Simulation summary

Mn₃Zn (Pmmn) by r2SCAN -> largest atomic magnetic moment 3.82 Bohr magnetons, saturation magnetization 0.79 T, modulus of the electron spin polarization P(E_F) 13 %, energetic preference for ferromagnetism over the lowest-lying alternative ordering -178 meV per magnetic atom
CoNbTe₂ (P2₁/c) by r2SCAN -> largest atomic magnetic moment 1.29 Bohr magnetons, saturation magnetization 0.00 T, modulus of the electron spin polarization P(E_F) 0.00 %, energetic preference for ferromagnetism over the lowest-lying alternative ordering -6 meV per magnetic atom
BaNi₂Fe₈O₁₃(TeO₃)₂ (R3) by r2SCAN+U+rVV10 -> largest atomic magnetic moment 3.94 Bohr magnetons, saturation magnetization 0.00 T, energetic preference for ferromagnetism over the lowest-lying alternative ordering -212 meV per magnetic atom
CrGa₂ (P4/mmm) by r2SCAN -> largest atomic magnetic moment 3.05 Bohr magnetons, saturation magnetization 0.00 T, modulus of the electron spin polarization P(E_F) 0.00 %, energetic preference for ferromagnetism over the lowest-lying alternative ordering -121.7 meV per magnetic atom
Mn₇Ga₃Al₂ (P4/mmm) by r2SCAN -> largest atomic magnetic moment 3.80 Bohr magnetons, saturation magnetization 0.00 T, modulus of the electron spin polarization P(E_F) 0.00 %, energetic preference for ferromagnetism over the lowest-lying alternative ordering -69 meV per magnetic atom
MnTe₂ (P3̄m1) by r2SCAN -> largest atomic magnetic moment 3.73 Bohr magnetons, saturation magnetization 0.45 T, modulus of the electron spin polarization P(E_F) 68 %, energetic preference for ferromagnetism over the lowest-lying alternative ordering 60 meV per magnetic atom; vs measured: MnTe2 (cubic, Pa-3): ordered moment = 5 μB (for Mn, 4.2 K)
Hf₂TiO₅ (Cmcm) by r2SCAN+U (remark: the magnetic order is undecided) -> largest atomic magnetic moment 1.30 Bohr magnetons, saturation magnetization 0.21 T, energetic preference for ferromagnetism over the lowest-lying alternative ordering 0.0 meV per magnetic atom
FeCoGe₄ (P4/nbm) by r2SCAN -> largest atomic magnetic moment 2.35 Bohr magnetons, saturation magnetization 0.00 T, modulus of the electron spin polarization P(E_F) 0.00 %, energetic preference for ferromagnetism over the lowest-lying alternative ordering -97 meV per magnetic atom
Cu₃O₄ (Pm3̄n) by r2SCAN+U (remark: the magnetic order is undecided) -> largest atomic magnetic moment 0.45 Bohr magnetons, saturation magnetization 0.02 T, modulus of the electron spin polarization P(E_F) 16 %, energetic preference for ferromagnetism over the lowest-lying alternative ordering -17 meV per magnetic atom
V₃S₄ (Pnnm) by r2SCAN -> largest atomic magnetic moment 2.03 Bohr magnetons, saturation magnetization 0.00 T, energetic preference for ferromagnetism over the lowest-lying alternative ordering -108 meV per magnetic atom
Ni₂TiTe₃ (P2₁/m) by r2SCAN+rVV10 -> largest atomic magnetic moment 0.64 Bohr magnetons, saturation magnetization 0.00 T, modulus of the electron spin polarization P(E_F) 0.00 %, energetic preference for ferromagnetism over the lowest-lying alternative ordering -8.9 meV per magnetic atom
Cr₂CAs (P6₃/mmc) by PBEsol (remark: the magnetic order is undecided) -> largest atomic magnetic moment 0.45 Bohr magnetons, saturation magnetization 0.27 T, modulus of the electron spin polarization P(E_F) 28 %, energetic preference for ferromagnetism over the lowest-lying alternative ordering 1 meV per magnetic atom
Mo2O3 (R-3c) by r2SCANh -> largest atomic magnetic moment 0.96 Bohr magnetons, saturation magnetization 0.00 T
BiBeNiO₄ (Pnma) by r2SCAN+U -> largest atomic magnetic moment 1.03 Bohr magnetons, saturation magnetization 0.14 T, energetic preference for ferromagnetism over the lowest-lying alternative ordering 8.4 meV per magnetic atom
GaZrO₄ (I4/mcm) by r2SCAN (remark: the magnetic order is undecided) -> largest atomic magnetic moment 0.24 Bohr magnetons, saturation magnetization 0.18 T, modulus of the electron spin polarization P(E_F) 100 %, energetic preference for ferromagnetism over the lowest-lying alternative ordering 4 meV per magnetic atom
MnRu₃ (Pm3̄m) by r2SCAN -> largest atomic magnetic moment 3.34 Bohr magnetons, saturation magnetization 0.15 T, modulus of the electron spin polarization P(E_F) 8 %, energetic preference for ferromagnetism over the lowest-lying alternative ordering 168 meV per magnetic atom
LaCo₁₄B₂ (I4/mmm) by r2SCAN (remark: the magnetic order is undecided) -> largest atomic magnetic moment 2.01 Bohr magnetons, saturation magnetization 0.00 T, modulus of the electron spin polarization P(E_F) 0.00 %, energetic preference for ferromagnetism over the lowest-lying alternative ordering -2 meV per magnetic atom
CuZn₂O₃ (Pm) by r2SCAN -> largest atomic magnetic moment 0.59 Bohr magnetons, saturation magnetization 0.00 T, energetic preference for ferromagnetism over the lowest-lying alternative ordering -42 meV per magnetic atom
Y3N (P63/mmc) by r2SCAN (remark: the magnetic order is undecided) -> largest atomic magnetic moment 0.37 Bohr magnetons, saturation magnetization 0.22 T, modulus of the electron spin polarization P(E_F) 24 %
NiVTeS₃ (P2/m) by r2SCAN+rVV10 (remark: the magnetic order is undecided) -> largest atomic magnetic moment 0.71 Bohr magnetons, saturation magnetization 0.03 T, modulus of the electron spin polarization P(E_F) 53 %, energetic preference for ferromagnetism over the lowest-lying alternative ordering -1 meV per magnetic atom
Li₂Mn₂GaTe₅ (C2) by r2SCAN -> largest atomic magnetic moment 4.26 Bohr magnetons, saturation magnetization 0.34 T, modulus of the electron spin polarization P(E_F) 100 %, energetic preference for ferromagnetism over the lowest-lying alternative ordering 29 meV per magnetic atom
CuZnO₂ (Cmmm) by r2SCAN+U -> largest atomic magnetic moment 0.65 Bohr magnetons, saturation magnetization 0.00 T, energetic preference for ferromagnetism over the lowest-lying alternative ordering -57.2 meV per magnetic atom
LaMnCoSn₂ (P4/nmm) by r2SCAN -> largest atomic magnetic moment 4.16 Bohr magnetons, saturation magnetization 0.00 T, modulus of the electron spin polarization P(E_F) 0.00 %, energetic preference for ferromagnetism over the lowest-lying alternative ordering -89 meV per magnetic atom
Fe₆ZnGa₂ (Fmmm) by r2SCAN -> largest atomic magnetic moment 2.68 Bohr magnetons, saturation magnetization 1.57 T, modulus of the electron spin polarization P(E_F) 43 %, energetic preference for ferromagnetism over the lowest-lying alternative ordering 71 meV per magnetic atom
FeIr₃Al₂ (P3̄m1) by r2SCAN -> largest atomic magnetic moment 3.37 Bohr magnetons, saturation magnetization 0.64 T, modulus of the electron spin polarization P(E_F) 34 %, energetic preference for ferromagnetism over the lowest-lying alternative ordering 35.5 meV per magnetic atom
Th₂Fe₃Si₄ (Cmcm) by r2SCAN -> largest atomic magnetic moment 1.77 Bohr magnetons, saturation magnetization 0.00 T, modulus of the electron spin polarization P(E_F) 0.00 %, energetic preference for ferromagnetism over the lowest-lying alternative ordering -90 meV per magnetic atom
Sr8Ti5Re3O24 (P-1) by r2SCAN+U -> largest atomic magnetic moment 1.19 Bohr magnetons, saturation magnetization 0.00 T, energetic preference for ferromagnetism over the lowest-lying alternative ordering -138 meV per magnetic atom
Y₂Ge (P6̄2m) by r2SCAN -> largest atomic magnetic moment 0.49 Bohr magnetons, saturation magnetization 0.30 T, modulus of the electron spin polarization P(E_F) 80 %, energetic preference for ferromagnetism over the lowest-lying alternative ordering 36 meV per magnetic atom
Ni₂PdO₄ (Cmmm) by r2SCAN+U -> largest atomic magnetic moment 1.68 Bohr magnetons, saturation magnetization 0.00 T, energetic preference for ferromagnetism over the lowest-lying alternative ordering -91 meV per magnetic atom
V₃Mn₄Ga (R3̄m) by r2SCAN -> largest atomic magnetic moment 3.09 Bohr magnetons, saturation magnetization 0.53 T, modulus of the electron spin polarization P(E_F) 15 %
FeGa₄ (Im3̄m) by r2SCAN -> largest atomic magnetic moment 1.91 Bohr magnetons, saturation magnetization 0.25 T, modulus of the electron spin polarization P(E_F) 66 %, energetic preference for ferromagnetism over the lowest-lying alternative ordering 215.6 meV per magnetic atom
Ba₂VWO₆ (Fm3̄m) by HSE06 -> largest atomic magnetic moment 2.10 Bohr magnetons, saturation magnetization 0.00 T, energetic preference for ferromagnetism over the lowest-lying alternative ordering -64.5 meV per magnetic atom